{"formula": "In2Al2P3As", "sg": "#160", "xc": "DFT (PBE)", "mean electron mass [m_e]": 0.10}
{"formula": "LiBe2BO3F2", "sg": "#155", "xc": "PBE+D3(BJ)", "remark": "doubtful", "hole mass (harmonic mean over directions) [m_e]": 2.364}
{"formula": "YAgSTe", "sg": "#25", "case": "-1% biaxial strain in the (001) plane", "xc": "DFT (PBEsol)", "volume [Å³/atom]": 24.2}
{"formula": "fluorite-type CoSi2", "xc": "DFT (PBEsol)", "remark": "without LO-TO splitting", "top optical phonon [cm-1]": 345}
{"formula": "WMoS4", "case": "2D sheet, +1% uniaxial strain in its plane, at right angles to a shortest lattice vector", "xc": "HSE06@PBE", "electron affinity [eV]": 3.82}
{"formula": "Ti3V2Ge3", "sg": "#193", "case": "+0.8% uniaxial strain along [0001]", "xc": "MACE-MPA-0 (machine-learned potential)", "volume [Å³/atom]": 15.3}
{"formula": "TiTaSiGe", "sg": "#25", "case": "+0.8% biaxial strain in the (010) plane", "xc": "DFT (PBEsol)", "density of states within about 0.2 eV of the Fermi level [states/eV per atom]": 0.500, "energy relative to the unstrained cell [meV/atom]": 1.170, "mean in-plane stress, positive in tension [GPa]": 1.456}
{"formula": "Co3Ag", "sg": "#47", "xc": "MACE-MPA-0 (machine-learned potential)", "energy of formation [eV/atom]": 0.28}
{"formula": "Al3PAsSb", "sg": "#156", "xc": "r2SCAN meta-GGA", "bulk modulus [GPa]": 71}
{"formula": "fluorite-type SrF2", "case": "+1% biaxial strain in the (001) plane", "xc": "MACE-MPA-0 (machine-learned potential)", "energy relative to the unstrained cell [meV/atom]": 1.384, "mean in-plane stress, positive in tension [GPa]": 1.289}
{"formula": "CdZnSn2O6", "sg": "#146", "xc": "GW (G₀W₀@PBE)", "calculated band gap [eV]": 2.55}
{"formula": "BaGa2ZrO6", "sg": "#123", "xc": "DFT (PBEsol)", "hole mass (harmonic mean over directions) [m_e]": 1.091}